At the r2SCAN meta-GGA level, Pd5Ag7 in C2/m shows a R at λ = 450 nm of 52 %, a R at λ = 550 nm of 57 %, a R at λ = 633 nm of 59 % and a R at λ = 650 nm of 59 %.

According to r2SCAN meta-GGA, MnNiIrGa in I-4m2 has a N(E_F) of 0.20 per eV per atom.

At the r2SCAN+rVV10 level, Ba11InAs9 in Iba2 shows a theoretical minimum direct band gap of 1.23 eV.

According to r2SCAN meta-GGA, Fr(O2)4 in Immm has a m_e* along a of 3.0 m_e, an electron effective mass along the b axis of 3.3 m_e and an effective electron mass in the c direction of 6.9 m_e.

At the r2SCAN meta-GGA level, Hf3Ni8Cu in R3m shows a real part ε_1 of the complex permittivity for 633 nm light of -9.0 and an absorptive part ε_2 of the complex permittivity for 633 nm light of 25.

At the r2SCAN meta-GGA level, KNa2 in P63/mmc shows a mean Bader atomic volume of potassium of 35.1 Å³ and a mean Bader atomic volume of sodium of 46.4 Å³.

According to r2SCAN+rVV10, SbBO3 in C2/c has an energy above the convex hull of 89 meV atom⁻¹, an atomisation energy per atom of 5.47 eV atom⁻¹, a ρ of 4.40 g/cc and a formation energy with SOC of -1.934 eV atom⁻¹.

According to r2SCAN meta-GGA, RhPt3Bi4 in P2/m has a N(E_F) of 0.44 per eV per atom.

At the r2SCAN+rVV10 level, La4Sb2N2Se in C2/m shows a N(E_F) of 0.16 per eV per atom.

At the r2SCAN meta-GGA level, cubic perovskite PrAlO3 shows a mean Bader atomic volume of praseodymium of 15.7 Å³, a mean Bader atomic volume of aluminum of 3.0 Å³ and a mean Bader atomic volume of oxygen of 11.6 Å³.

According to r2SCAN meta-GGA, SrAuGe in P6_3/mmc has a ρλ product along the least favorable axis of 42.6 ×10⁻¹⁶ Ω m² and a degree of transport spin polarisation of -7 %.

According to r2SCAN meta-GGA, Sc2TaRh3 in Cmmm has a total DOS at the Fermi energy calculated with SOC of 0.74 per eV per atom and a SOC-corrected cohesive energy of 6.04 eV atom⁻¹.

According to r2SCAN meta-GGA, Ti5B6 in Cmmm has a ρλ product along the least favorable axis of 29.0 ×10⁻¹⁶ Ω m².

According to HSE06 hybrid DFT, Li3Tl3PtO8 in R-3m has a theoretical bandgap of 2.01 eV.

At the r2SCAN meta-GGA level, Ir5Zn in P4/mmm (remark: metallic, and in good metals electrons carry most of the heat) shows a bulk-to-shear modulus ratio of 1.91, a compressional wave velocity of 5.06 km/s, a v_t of 2.81 km/s, a mean sound speed of 3.13 km/s, a Debye temperature of 385 K and a glass limit of κ_lat of 1.0 W/mK.

At the r2SCAN meta-GGA level, LaMg2P2 in P-3m1 shows a theoretical bandgap of 0.00 eV.

According to r2SCAN meta-GGA, SrMg9In3 in C2/m has a bare conduction-electron plasma energy E_p of 4.86 eV, a lowest principal unscreened plasma frequency of 4.14 eV, a lowest plasmon energy ħω_pl of 10.95 eV, a −Re(ε)/Im(ε) at a wavelength of 633 nm of 1.1, a solar energy absorption of an opaque layer of 21 % and a visible light transmittance of a 10 nm film of 19 %.

According to r2SCAN meta-GGA, TaRhCu in Imm2 has an average imaginary part of the interband relative permittivity (800–2500 nm) of 20.

At the r2SCAN meta-GGA level, TiMnIrSi in F-43m shows a single-crystal elastic constant C11 of 456 GPa, a single-crystal elastic constant C12 of 159 GPa and a single-crystal elastic constant C44 of 131 GPa.

At the r2SCAN+U level, SrTi2Nb2O6 in P4/mmm shows a NN Ti–O separation of 1.91 Å, a NN Nb–O separation of 2.04 Å and a NN Sr–O separation of 2.80 Å.

According to r2SCAN meta-GGA, Y2In5Ge in Pmmm has a V_zz at the Y nucleus of 1.54 ×10²¹ V/m², a η_Q(Y) of 0.32, a V_zz at the Ge nucleus of 15.0 ×10²¹ V/m², a η_Q(Ge) of 0.06, a Ge quadrupolar coupling constant C_Q (absolute value) of 71.2 MHz and a highest-frequency Ge NQR line of 11.9 MHz.

According to r2SCAN+rVV10, C11H12O5 in P1 has a mean Bader atomic volume of carbon of 8.4 Å³, a mean Bader atomic volume of hydrogen of 5.2 Å³ and a mean Bader atomic volume of oxygen of 16.0 Å³.

According to r2SCAN meta-GGA, Sc2Mn5AlB2 in P4/mbm has an Al quadrupolar coupling constant C_Q (absolute value) of 3.15 MHz, a highest-frequency Al NQR line of 0.945 MHz, a V_zz at the B nucleus of -0.46 ×10²¹ V/m², a η_Q(B) of 0.12, a B quadrupolar coupling constant C_Q (absolute value) of 0.453 MHz and a highest-frequency B NQR line of 0.227 MHz.

At the r2SCAN meta-GGA level, Sc5CoAu2 in Pbam shows a mean Bader effective charge Q_B of Sc of 1.45 e, a mean Bader effective charge Q_B of Co of -2.61 e and a mean Bader effective charge Q_B of Au of -2.31 e.